Simulation summary

Calculations on AuInMg (P-62m) with r²SCAN yield a V/N of 20.4 A^3/atom. Calculations on B2Ni3Zn (C2/m) with r²SCAN yield a mean net atomic charge of Ni from Bader analysis of 0.07 e, a mean net atomic charge of Zn from Bader analysis of 0.27 e and a mean net atomic charge of B from Bader analysis of -0.24 e. With r²SCAN, we obtain for BaCrN3 (P21/m) an EFG V_zz (Ba) of 2.62 ×10²¹ V/m², an EFG asymmetry parameter η at the Ba site of 0.34, an absolute value of the nuclear quadrupole coupling constant of barium of 14.9 MHz, a highest Ba NQR frequency of 7.61 MHz, an EFG V_zz (Cr) of 0.82 ×10²¹ V/m² and an EFG asymmetry parameter η at the Cr site of 0.38. With r2SCAN+U, we obtain for CrO3V (R-3) a bandgap pressure coefficient α_P of -10.0 meV/GPa, a theoretical band gap volume deformation potential of 2.30 eV, a theoretical derivative of the smallest direct gap with respect to ln V of 2.06 eV, a d(log moment)/d(log volume) of 0.25 and a bulk modulus −V(∂P/∂V) of 230 GPa.